amorphous InGaZnO4 of low density (4.75 g/cm³), O atom (neighbours In at 2.00 Å (which has 5 O), In at 2.07 Å (6 O), In at 2.09 Å (5 O)), defect-free, quenched sample 5, 1 eV broadening, energy scale calibrated to ZnO's measured peak by r²SCAN with half a core hole (remark: such values missed their lab check; a learned potential made the glass) => onset of the O K-edge absorption (where the cross-section reaches 0.25 Mb) 531.57 eV, centroid of the O K-edge absorption (over 528 to 548 eV) 538.67 eV, peak energy of the O K-edge absorption (1st of 3 peaks) 534.3 eV, peak energy of the O K-edge absorption (2nd of 3 peaks) 536.6 eV, peak energy of the O K-edge absorption (3rd of 3 peaks) 540.1 eV